Simulation summary

Calculations on tetragonal MnZn2CoSe4 (P-42m) (+0.75% strain applied along the [001] axis) with MACE-MPA-0 (machine-learned potential) (remark: doubtful: it relaxed to a cell whose proportions differ from the given one's by over 8%) yield a lowest optical phonon frequency at Γ (imaginary shown as negative) of 55.15 cm-1.
Calculations on monoclinic LiAg2Sc3O6 (C2/m) with DFT-PBEsol (remark: without LO-TO splitting) yield a top zone-centre optical mode of 652 cm-1.
With DFT-PBEsol, we obtain for hexagonal NbRuSi (P-6m2) (+1% (10-10) biaxial strain) an atomic volume of 14.7 Å³/atom.
With DFT-PBEsol, we obtain for V3Cr2W7 (Immm) a longitudinal wave velocity of the polycrystalline aggregate of 5.487 km/s, a v_t (polycrystal) of 2.875 km/s and an elastic-constant Debye temperature T_D of 395.2 K.
Calculations on CuGeAsTe (R3m) (on the lattice of CuSiAsTe) with DFT-HSE06 yield a calculated band gap of 0.00 eV.
With DFT-PBEsol, we obtain for tetragonal Ba2Sr2In3GaAl4 (I4mm) a longitudinal wave velocity of the polycrystalline aggregate of 3.524 km/s, a v_t (polycrystal) of 2.018 km/s and an elastic-constant Debye temperature T_D of 219.2 K.
With SevenNet-0+D3(BJ) (machine-learned potential), we obtain for Al4GeHfO10 (Amm2) an atomic volume of 10.6 Å³/atom.
Calculations on tetragonal Ag2MgSiTe4 (I-42m) with DFT-r2SCAN yield a crystal density of 5.160 g/cm³, a mean nearest-neighbour (NN) spacing of 2.637 angstrom, an a-axis lattice constant of 6.293 angstrom, a cell parameter along the c axis of 12.65 angstrom and an average distance from the Mg site to its 4 nearest neighbors of 2.846 angstrom.
Calculations on monoclinic ordered Sr0.25Ca0.75Ge (Cm) (ε = +2% along [100], all other strain components zero) with DFT-HSE06 yield a calculated band gap of 0.00 eV.
With DFT-r2SCAN, we obtain for monoclinic ordered MgS0.6Se0.4 (Cm) (+2.4% (001) biaxial strain) a lowest optical phonon frequency at Γ (imaginary shown as negative) of 75.85 cm-1, an average ε_∞ of 3.978 and a n_avg (long-wavelength limit, mean over directions) of 1.994.
With DFT-r2SCAN, we obtain for triclinic La3AuS6 (P-1) ((001) plane strained biaxially by -3.6%, remaining dimensions unchanged) a calculated min. direct gap of 1.314 eV.
Calculations on tetragonal Mo6Mn4CoPd (I4/mmm) with DFT-PBEsol yield a lowest optical phonon frequency at Γ (imaginary shown as negative) of 93.23 cm-1.
With DFT-HSE06, we obtain for rhombohedral FrRb2Ag3As2 (R-3m) a lowest optical phonon frequency at Γ (imaginary shown as negative) of 38.26 cm-1.
Calculations on ZrZnIn (P63/mmc) with r2SCAN+rVV10 yield a formation enthalpy of -0.21 eV/atom.
Calculations on BaMg2P2O8 (P-3) with DFT-PBEsol yield a C33 of 103.4 GPa, a C44 of 22.00 GPa, a Poisson's ratio (Hill) of 0.349, a longitudinal wave velocity of the polycrystalline aggregate of 5.808 km/s, a v_t (polycrystal) of 2.795 km/s and an elastic-constant Debye temperature T_D of 377.4 K.
Calculations on rhombohedral ordered Rb0.5K0.5F (R-3m) with DFT-PBEsol yield an atomic volume of 20.2 Å³/atom.